crystal & space group & system & functional & calculated E$_{g}$^dir [eV] \\
\hline
FrKI2 & R-3m & -3% biaxial strain in the (0001) plane & DD-r2SCANH & 6.103 \\